Simulation summary

With PBEsol, we obtain for diffusion of Rh atoms in bulk Rh (remark: the same calculation in r2SCAN missed its lab check) an activation energy for diffusion (including any defect formation energy) of 4.07 eV.
Calculations on Ta diffusion in fcc Cu (bulk) with r²SCAN (remark: this method missed its lab check) yield an activation energy for diffusion (including any defect formation energy) of 1.89 eV.
With RPBE, we obtain for diffusion of Mo atoms in bulk Mo (remark: the same calculation in r2SCAN missed its lab check) an activation energy for diffusion (including any defect formation energy) of 3.95 eV.